Simulation summary

Formula  Symmetry  Method  Result
LaPd2GeP  I4mm  r²SCAN  states at the Fermi level 0.38 per eV per atom
NbVS₅  P2₁/m  r2SCAN+rVV10  bulk over shear modulus 1.36; longitudinal sound speed 4.56 km/s; transverse sound speed 2.78 km/s; mean sound speed 3.07 km/s; Debye temperature 343 K; minimum lattice thermal conductivity 0.79 W/(m K)
Pd₂CuAu₂  C2/m  r²SCAN  states at the Fermi level per eV per atom of its element (Pd 4d) 0.38; states at the Fermi level per eV per atom of its element (Cu 3d) 0.086; states at the Fermi level per eV per atom of its element (Au 5d) 0.11
Sc₅Pd₄Ge₆  Immm  r²SCAN  volume 17.5 Å³/atom
Ba₃Pd₂Zn₂  Immm  r²SCAN  elastic constant (C44) 16.8 GPa; elastic constant (C55) 11.8 GPa; elastic constant (C66) 14.2 GPa
Pd₂Pt₆Cu  P-6m2  r²SCAN  nearest neighbours (Pt–Pt) 2.62 Å; nearest neighbours (Pt–Cu) 2.64 Å; nearest neighbours (Pd–Pd) 2.72 Å
Sr₂Au₆GaSi  R-3m  r²SCAN  resistivity times mean free path along worst axis 25.9 ×10⁻¹⁶ Ω m²
Rh₂MnGa  Fm-3m  r²SCAN  elastic constant (C11) 268 GPa; elastic constant (C12) 165 GPa; elastic constant (C44) 116 GPa